Calculations on VMnKF$_6$ in P312, No. 149 with SevenNet-0 (machine-learned potential) yield a shear modulus (Hill average) of 11.51 GPa, a Young's modulus (Hill average) of 30.54 GPa, an elastic constant C11 of 60.18 GPa, an elastic constant C12 of 34.71 GPa, an elastic constant C13 of 18.04 GPa and an elastic constant C33 of 29.50 GPa.